When ordered ZnSe$_{0.25}$S$_{0.75}$ [P$\bar{4}$3m] is calculated with revPBE, the ΔH$_{mix}$ relative to ZnS (F$\bar{4}$3m) and ZnSe (F$\bar{4}$3m) is 8.134 meV/atom.
When ordered ZnSe$_{0.5}$S$_{0.5}$ [P$\bar{4}$m2] is calculated with revPBE (remark: doubtful: it includes the strain energy of another functional's geometry), the ΔH$_{mix}$ relative to ZnS (F$\bar{4}$3m) and ZnSe (F$\bar{4}$3m) is 10.21 meV/atom.